Simulation summary

1. barium samarium copper oxide (Ba2SmCu3O6) (P4/mmm): r²SCAN (remark: 4f levels left out) energy above the convex hull 0.0 meV atom⁻¹, density 6.62 g/cm3, total magnetization excluding 4f moments 0.00 μB per formula unit
2. monoclinic ZrO2 (P21/c), vacancy of O next to a vacancy of Zr: PBE0 (remark: v_Zr can rearrange into a lower defect) association energy for V$_\text{O}^{+2}$ + V$_\text{Zr}^{-4}$ ⇌ (V$_\text{O}$-V$_\text{Zr}$)$^{-2}$ (positive = bound) 3.07 eV, association energy for V$_\text{O}^{+1}$ + V$_\text{Zr}^{-4}$ ⇌ (V$_\text{O}$-V$_\text{Zr}$)$^{-3}$ (positive = bound) 1.76 eV
3. CsPO$_{2}$S (P$\bar{1}$, no. 2), (001) surface, terminated by S over Cs, from the bulk band edges: r2SCAN+rVV10 valence band maximum below the vacuum level 5.8 eV
4. AgNO3 (R3c), self-trapped hole: r²SCAN E$_{trap}$ 0.73 eV, height of the level above the top of the valence band 1.65 eV, energy cost of the lattice distortion 0.92 eV, hopping energy barrier E$_{hop}$ 0.19 eV